First-principles data

Task: estimate the r2SCAN+rVV10 result for BaSnAs₂ in No. 140.
Answer: onset of interband transitions 1.51 eV, solar absorptance at zero transmittance 62 %, VLT (10 nm film) 31 %, width of the hyperbolic frequency range 0.00 eV and mean imaginary part of the interband dielectric function from 800 to 2500 nm 0.21

Q: What does r2SCAN give for AuNbSe2 in P63/mmc?
A: The onset of interband transitions is 0.61 eV, the solar absorptance at zero transmittance is 61 %, the VLT (10 nm film) is 44 %, the width of the hyperbolic frequency range is 0.00 eV and the mean imaginary part of the interband dielectric function from 800 to 2500 nm is 8.2.

Task: estimate the r2SCAN+rVV10 result for TiW₂Se₂S₄ in No. 156.
Answer: onset of interband transitions 0.39 eV, solar absorptance at zero transmittance 67 %, VLT (10 nm film) 52 %, width of the hyperbolic frequency range 0.00 eV and mean imaginary part of the interband dielectric function from 800 to 2500 nm 5.8

Task: estimate the r2SCAN result for Ca₂ZnSn in No. 11.
Answer: onset of interband transitions 0.30 eV, LSPR quality factor −ε′/ε″ (λ = 633 nm) 0.19, solar absorptance at zero transmittance 43 %, VLT (10 nm film) 26 %, width of the hyperbolic frequency range 0.00 eV and mean imaginary part of the interband dielectric function from 800 to 2500 nm 24